Computed values

We ran r2SCAN-D4/SMD//B3LYP-D4 on the aqueous cleavage of the Si-O bond of SiF3-OSi(OH)3 (a cluster model of SiO2) by water (helped by F⁻) (3 further explicit waters, etchant at 1 mol/L, associative path) (remark: this method missed its lab check; the change with temperature is unreliable) and found that its log10 of the pseudo-first-order Eyring rate constant per bond in s⁻¹ at 80 °C and 1 mol/L etchant is 2.7.

When the oxidation of SiH(GeH₃)(SiH₃)-SiH₃ (a cluster analogue of SiGe) at its Si-Si linkage by H₂O₂ in aqueous media (stepwise oxidative pathway, 1 M etchant, 3 added explicit waters) is calculated with r2SCAN-D4/SMD//B3LYP-D4 (remark: this method missed its lab check; the change with temperature is unreliable), the log10 of the pseudo-first-order Eyring rate constant per bond in s⁻¹ at 80 °C and 1 mol/L etchant is -2.0.

When the aqueous oxidation of the Ge-Ge bond of GeH2(GeH3)-GeH3 (a cluster model of germanium) by peracetic acid with HF (3 further explicit waters, etchant at 1 mol/L, its parts already together, one-step oxidation) is calculated with PBE0-D3(BJ)/SMD//B3LYP-D4 (remark: this method missed its lab check; the change with temperature is unreliable; B3LYP-D4 and ωB97M-V disagree, so the saddle may be misplaced; ωB97M-V's barriers for Ge and SiGe are far above those from measured etch rates), the per-bond log10 TST rate (rate in s⁻¹) for 1 M preassociated etchant at T = 80 °C is -7.5.

When the reaction of HF(aq) with the low-k SiOCH model cluster SiF₃-CH₃ that cleaves the Si–C bond (1 further explicit water, etchant at 1 mol/L, associative path) is calculated with LC-ωPBE-D3(BJ)/SMD//B3LYP-D4 (remark: this method missed its lab check; the change with temperature is unreliable), the log10 of the pseudo-first-order Eyring rate constant per bond in s⁻¹ at 80 °C and 1 mol/L etchant is -10.0.